Computed values

Within ωB97X-D3(BJ), the gas-phase abstraction Ru(acac)3 + H → Ru(CH3C(O)CHC(CH2)O)(acac)2 + H2 (acac: acetylacetonate) is found to have a C-H distance (reacting bond in the first reactant) of 1.10 Å, a C-H Mayer bond order (reacting bond in the first reactant) of 0.96, a Hirshfeld charge on the Ru in the first reactant of 0.57 e and a Hirshfeld charge on the C at the reaction site in the first reactant of -0.11 e. An O atom (bonded to 4 In; 2.47 Å from the defect) at an O vacancy holding one H (charge -1; as H on metal; the missing O was bonded to 3 In and 1 Ga; nearest metals In at 1.9 Å, In at 2.0 Å, Ga at 2.1 Å, In at 2.7 Å and Ga at 3.7 Å) in amorphous In-Ga oxide (In:Ga = 3:1) was studied in HSE06 on r2SCAN geometries (remark: such values missed their lab check; a learned potential made the glass; it may ionize in a larger cell; metals trap two of the electrons, and in HSE06 such forms are almost never as stable as charge +1), where its quadrupole coupling C_Q of ¹⁷O equals -1.74 MHz.